Task: estimate the r2SCAN result for the (1 0 0) facet of tetragonal La3CoBi (No. 140) (14.9 Å slab).
Answer: surface energy 0.8 J/m²